{"formula": "amorphous Ga-Zn oxide (Ga:Zn = 1:1)", "case": "Zn atom (bonded to 4 O at 1.91 to 2.11 Å), defect-free, quenched sample 6", "xc": "HSE06 on r2SCAN geometries", "remark": "such values missed their lab check; a learned potential made the glass", "C_Q (e²qQ/h) of ⁶⁷Zn [MHz]": -15.9}
{"formula": "amorphous oxide of Ga and Zn in the atomic ratio 1:5", "case": "Zn atom (bonded to 4 O; 3.92 Å from the defect) at an O vacancy holding one H (charge -1; as H on metal; the missing O was bonded to 1 Ga and 3 Zn; nearest metals Ga at 1.6 Å, Zn at 1.8 Å, Zn at 2.1 Å, Zn at 2.7 Å and Ga at 3.2 Å)", "xc": "HSE06 on r2SCAN geometries", "remark": "such values missed their lab check; a learned potential made the glass; metals trap two of the electrons, and in HSE06 such forms are almost never as stable as charge +1; the sign means little, as η is near 1", "C_Q (e²qQ/h) of ⁶⁷Zn [MHz]": -23.2}
{"formula": "amorphous oxide of In and Zn in the atomic ratio 1:5", "case": "Zn atom (bonded to 4 O at 1.96 to 2.06 Å), defect-free quenched configuration #6", "xc": "HSE06 on r2SCAN geometries", "remark": "such values missed their lab check; a learned potential made the glass", "C_Q (e²qQ/h) of ⁶⁷Zn [MHz]": 20.2}
{"formula": "a-InGaZnO (In:Ga:Zn = 1:3:6)", "case": "Zn atom (bonded to 4 O; 2.71 Å from the defect) at an O vacancy (charge +2; the missing O was bonded to 1 Ga and 2 Zn; nearest metals Zn at 1.8 Å, Ga at 2.4 Å, Zn at 2.5 Å, Zn at 2.7 Å and Ga at 2.8 Å)", "xc": "r2SCAN", "remark": "such values missed their lab check; a learned potential made the glass; includes a lasting rearrangement of the glass", "C_Q (e²qQ/h) of ⁶⁷Zn [MHz]": 37.9, "asymmetry parameter η of the electric field gradient tensor": 0.21}
{"formula": "amorphous oxide of In and Zn in the atomic ratio 1:2", "case": "Zn atom (bonded to 4 O at 1.88 to 2.11 Å), defect-free quenched configuration #3", "xc": "r2SCAN", "remark": "such values missed their lab check; a learned potential made the glass", "C_Q (e²qQ/h) of ⁶⁷Zn [MHz]": -26.3, "asymmetry parameter η of the electric field gradient tensor": 0.87}
{"formula": "amorphous oxide of Ga and Zn in the atomic ratio 1:2", "case": "Zn atom (bonded to 4 O at 1.87 to 2.06 Å), defect-free quenched configuration #4", "xc": "r2SCAN", "remark": "such values missed their lab check; a learned potential made the glass", "C_Q (e²qQ/h) of ⁶⁷Zn [MHz]": -23.2, "asymmetry parameter η of the electric field gradient tensor": 0.80}
{"formula": "amorphous oxide of In and Zn in the atomic ratio 1:3", "case": "Zn atom (with a share of the trapped electrons; neighbours O at 1.97, 2.04 and 2.36 Å; nearest metal Zn at 2.51 Å; 1.59 Å from the defect) at an O vacancy with one H 2.2 Å away (charge -1; as H on metal; the missing O was bonded to 1 In and 3 Zn; the metals nearest to the vacant site are Zn at 1.6 Å, In at 1.9 Å, Zn at 2.1 Å, Zn at 2.2 Å and Zn at 3.2 Å)", "xc": "r2SCAN", "remark": "such values missed their lab check; a learned potential made the glass; the structure isn't a minimum in HSE06; it may ionize in a larger cell; metals trap two of the electrons, and in HSE06 such forms are almost never as stable as charge +1", "C_Q (e²qQ/h) of ⁶⁷Zn [MHz]": 25.6, "asymmetry parameter η of the electric field gradient tensor": 0.67}
{"formula": "a-InGaZnO (In:Ga:Zn = 5:1:6)", "case": "Zn atom (bonded to 4 O; 3.77 Å from the defect) at an O vacancy holding one H (charge -1; as H on metal; the missing O was bonded to 2 In and 1 Ga; nearest metals Ga at 1.6 Å, In at 1.7 Å, In at 2.4 Å, Zn at 3.3 Å and Zn at 3.7 Å)", "xc": "LAK on r2SCAN geometries", "remark": "such values missed their lab check; a learned potential made the glass; it may ionize in a larger cell; metals trap two of the electrons, and in HSE06 such forms are almost never as stable as charge +1", "C_Q (e²qQ/h) of ⁶⁷Zn [MHz]": 21.2}